Calculated properties

Formula; System; Theory; Remark; Quadrupole coupling C_Q of ¹⁷O [MHz]; Field-gradient asymmetry η
amorphous InGaZnO4; "O atom (bonded to 1 In, 1 Ga and 2 Zn; 2.47 Å from the defect) at an O vacancy (charge +2; the missing O was bonded to 3 In and 1 Zn; nearest metals In at 2.1 Å, Zn at 2.2 Å, In at 2.4 Å, In at 2.9 Å and Ga at 3.0 Å)"; DFT (r2SCAN); "such values missed their lab check; a learned potential made the glass"; 2.17; 0.77